HSE06, with a core hole run on O9Ti3Y2 in Pnma finished: HSE06 site-to-site O 1s BE range (max − min) = 0.32 eV
HSE06, with a core hole run on In2O3 in Pbcn finished: HSE06 site-to-site O 1s BE range (max − min) = 0.14 eV